Computed values

With r2SCAN molecular dynamics, we obtain for the recoil ejection of O from the surface of fluorinated (-111) surface of monoclinic HfO2 with 18.3 fluorine atoms per square nanometer (kick along the outward normal to the O atom, which has 3 O-Hf bonds to the surface and lies 1.84 Å below the highest atom, 1.31 nm² cell at 0 K) (remark: not checked against measurements) an estimated residual outward kinetic energy of O after escape, for a recoil energy of 11.38 eV of 0.37 eV and an estimated residual outward kinetic energy of O after escape, for a recoil energy of 14.16 eV of 3.47 eV.